ordered Ta0.5Nb0.5W2 [P-3m1, #164], (11-20) face, 6.8 Å thick film; r2SCAN; N(E) within ~0.2 eV of EF: 0.808 states/eV per atom
Ag3Cu4 [I4/mmm]; PBEsol; N(E) within ~0.2 eV of EF: 0.297 states/eV per atom
GdNiAl [P-62m, #189], (10-10) face, 5.9 Å thick film; PBEsol; N(E) within ~0.2 eV of EF: 0.890 states/eV per atom; spin polarization near the Fermi level: -0.10 %; largest on-site spin moment: 6.989 Bohr magnetons
Nb2Co2In [P4/mbm], (100) surface, 10.5 Å film; PBEsol; N(E) within ~0.2 eV of EF: 0.921 states/eV per atom
LaRhNiGa2 [P4/nmm, #129], (100) face, 6.4 Å thick film; r2SCAN (remark: doubtful); N(E) within ~0.2 eV of EF: 0.676 states/eV per atom
Ti2In2N [R-3m, #166], (10-11) face, 8.1 Å thick film; r2SCAN+rVV10; N(E) within ~0.2 eV of EF: 0.589 states/eV per atom
V3Mo [Cmcm], (110) surface, 9.8 Å film; rev-vdW-DF2; N(E) within ~0.2 eV of EF: 1.362 states/eV per atom
Sc3AsTe2 [C2/c], (010) surface, 12.0 Å film; r2SCAN-L; N(E) within ~0.2 eV of EF: 0.736 states/eV per atom
NiSi [P4/mmm], (110) surface, 9.2 Å film; r2SCAN; N(E) within ~0.2 eV of EF: 0.475 states/eV per atom
Sc4HfCu5 [P4/mmm, #123]; HSE06; N(E) within ~0.2 eV of EF: 0.648 states/eV per atom
Mn2AuN [R-3m], (11-20) surface, 8.6 Å film; r2SCAN; N(E) within ~0.2 eV of EF: 0.507 states/eV per atom; spin polarization near the Fermi level: -24.24 %; largest on-site spin moment: 3.443 Bohr magnetons
CaLaCo4P4 [P4/mmm]; rMS-RPBEl; N(E) within ~0.2 eV of EF: 0.513 states/eV per atom; spin polarization near the Fermi level: 18.63 %; largest on-site spin moment: 0.666 Bohr magnetons
Sc2SiSe [Cmcm, #63], (110) face, 7.6 Å thick film; r2SCAN+SOC; N(E) within ~0.2 eV of EF: 0.750 states/eV per atom
VW [Imma, #74], (001) face, 13.0 Å thick film; PBEsol; N(E) within ~0.2 eV of EF: 0.934 states/eV per atom
La2Rh2Ga [Cmce, #64], (110) face, 5.1 Å thick film; PBEsol; N(E) within ~0.2 eV of EF: 0.871 states/eV per atom
Ti4Rh5Al [P4/mmm, #123], (110) face, 8.2 Å thick film; LDA; N(E) within ~0.2 eV of EF: 0.980 states/eV per atom
Rh3Pt [I4/mmm, #139]; LDA; N(E) within ~0.2 eV of EF: 1.497 states/eV per atom; ⟨vF⟩: 4.194 10⁵ m/s
Ti5VIr6 [Immm, #71], (001) face, 12.1 Å thick film; r2SCAN; N(E) within ~0.2 eV of EF: 0.747 states/eV per atom; spin polarization near the Fermi level: 1.74 %; largest on-site spin moment: 1.605 Bohr magnetons
SrPdP [P213, #198], (001) face, 12.7 Å thick film; HSE06; N(E) within ~0.2 eV of EF: 0.295 states/eV per atom
SrMgGe3 [Cmcm, #63]; HSE06; N(E) within ~0.2 eV of EF: 0.265 states/eV per atom
SrIr4Ga2Ge4, (001) film, about 9 Å thick (on the ordered crystal's own axes), with Pb for the outermost Ge; PBEsol; N(E) within ~0.2 eV of EF: 0.405 states/eV per atom
Nb2Ni7 [C2/m, #12]; r2SCAN; N(E) within ~0.2 eV of EF: 0.731 states/eV per atom
MAX-phase Ti2GaC, (10-10) face, 7.9 Å thick film; HSEsol (remark: doubtful); N(E) within ~0.2 eV of EF: 0.439 states/eV per atom
MgMo2Si2 [P4/mbm, #127]; LDA; N(E) within ~0.2 eV of EF: 0.223 states/eV per atom